{"compound": "amorphous InGaZnO4 (cooled at 3 K/ps)", "system": "O atom (bonded to 1 In, 1 Ga and 2 Zn; 2.88 Å from the defect) at interstitial H (charge -1; as H on metal; nearest metals In at 1.7 Å, Zn at 2.5 Å, Ga at 2.7 Å, Ga at 2.7 Å and Ga at 3.6 Å)", "method": "r2SCAN meta-GGA", "remark": "such values missed their lab check; a learned potential made the glass; usually not the lowest form at this charge; includes a lasting rearrangement of the glass", "oxygen-17 quadrupolar coupling C_Q [MHz]": 2.92, "electric-field-gradient (EFG) asymmetry η": 0.69}